Simulation summary

At the r2SCAN+rVV10 level, MnCsSe2 (space group C2/c, No. 15) shows a 46 component of the elastic stiffness tensor in Voigt notation of -0.8 GPa.
According to r2SCAN, BaZn2GaP (space group I4mm) has an Im ε_inter at ħω = 3 eV of 16 and an Im ε_inter at ħω = 5 eV of 7.4.
According to r2SCAN, AuPd3B (space group Amm2, No. 38) has a volume of 14.2 A^3/atom.
At the r2SCAN+rVV10 level, C6H4CuN6O2 (space group P21/m, No. 11) shows a modulus of rigidity (G) of 9.0 GPa, a modulus of elasticity in tension of 24.1 GPa, a lateral contraction ratio ν of 0.34, a crystallographic density D_x of 1.95 g/cm^3, a K of 20.3 GPa and an elastic anisotropy index Aᵁ of 10.
According to r2SCAN+rVV10, Sn3Tl2Cl8 (space group C2/m, No. 12) has an enthalpy of formation of -1.15 eV atom⁻¹.
According to r2SCAN+rVV10, C6H4ClOTl (space group I-4, No. 82) has a bulk elastic modulus of 13 GPa.
According to r2SCAN+rVV10, Ta4AgSe6S2 (space group C2/m, No. 12) has an electronic density of states N(E_F) with SO coupling of 0.34 per eV per atom.
At the r2SCAN level, Y2Au3ZnAl4 (space group P-4m2) shows a number of electrons in occupied 3p states per Al atom of 2.6 and an occupied Al 3p band centre relative to E_F of -3.24 eV.
At the r2SCAN level, Bi2Pd8La (space group Immm, No. 71) shows an enthalpy of formation of -0.37 eV atom⁻¹.
At the r2SCAN level, AgSc3S (space group Pnma, No. 62) shows a nearest-neighbour bond length d(Sc–S) of 2.52 Å and a nearest-neighbour bond length d(Sc–Ag) of 2.80 Å.
At the r2SCAN level, beta-Ba3Ge4 (space group P42/mnm) shows a modulus of rigidity (G) of 19.2 GPa, a modulus of elasticity in tension of 48.5 GPa, a lateral contraction ratio ν of 0.26, a crystallographic density D_x of 5.15 g/cm^3, a K of 33.8 GPa and an elastic anisotropy index Aᵁ of 0.22.
At the r2SCAN level, GaCu2Ba (space group R-3m, No. 166) (remark: metallic, and in good metals electrons carry most of the heat) shows an electronic thermal conductivity from the Wiedemann–Franz law at 300 K of 33 W/mK, a Pugh's ductility index (B/G) of 2.48, a longitudinal wave velocity of 3.73 km/s, a shear sound velocity of 1.91 km/s, a Debye velocity of 2.14 km/s, a Θ_D of 226 K and a minimum phonon thermal conductivity of 0.53 W/mK.
According to r2SCAN+U, NiMg14SrO16 (space group Pmmm, No. 47) has an E_above_hull of 98 meV per atom and a crystallographic density D_x of 3.89 g/cm^3.
According to r2SCAN, Au10Pd2Ca (space group Fmmm, No. 69) has a number of electrons in occupied 4d states per Pd atom of 9.4, an occupied Pd 4d band centre relative to E_F of -2.46 eV, a number of electrons in occupied 5d states per Au atom of 9.8 and an occupied Au 5d band centre relative to E_F of -4.11 eV.
According to r2SCAN shifted to the HSE06 gap, RbSc2InS4 (space group P-6m2) has an ordinary-ray index of refraction at a wavelength of 589 nm of 2.86 and a refractive index n_c at 589 nm of 2.84.
According to r2SCAN, NiCaPN (space group P4/nmm, No. 129) has a Ca 3d partial density of states at the Fermi level per eV per Ca atom of 0.10, a Ni 3d partial density of states at the Fermi level per eV per Ni atom of 0.72, a P 3p partial density of states at the Fermi level per eV per P atom of 0.32 and a N 2p partial density of states at the Fermi level per eV per N atom of 0.22.